Calculated properties

Ru(0001)-p(2×2)-O (θ = 1/4, hcp sites), surface Ru atom (bonded to 9 Ru, and to O of the adsorbate; 1.2 Å below the adsorbate-free surface's top heavy atom; one of 2 alike) beside reacted O3 (split into O (on Ru) and O2 (on Ru)), at a coverage of 0.99/nm² by r²SCAN on r²SCAN+rVV10 geometries (remark: other products may be lower) -> net Bader charge of the ruthenium atom in the ground state 0.26 e, Bader charge on Ru in the core-hole state, including the charge of the hole -0.06 e, CLS_max − CLS_min for Ru 3d5/2 over like atoms (initial state) 0.13 eV